Simulation summary

At the DFT (r2SCAN) level, asymmetric Σ17 GB (1 -5 5)∥(-7 -1 1) in bcc Mo, θ = 61.9°, with O on an interstitial site (site at rank 32 of 60 in descending stability according to a machine-learned interatomic potential, solute atoms per area 0.71 nm⁻²) (remark: not checked against measurements) shows a ΔE_seg (reference: solute at its most stable site in bulk Mo, negative = favourable) of -1.19 eV.